rhombohedral Rb₄ZnPAs (R3m, #160) by r2SCAN → theoretical band gap 1.02 eV
rhombohedral HfZr₄CN₄ (R3̄m, #166) by LDA → theoretical band gap 0.00 eV
In2AlGaO6 (R3), +2.4% biaxial strain in the (0001) plane by PBE → theoretical band gap 1.53 eV
ordered Sn₀.₅Ge₀.₅O₂, atomically thin sheet, +1.6% uniaxial strain along the shortest lattice vector by HSE06 → theoretical band gap 4.51 eV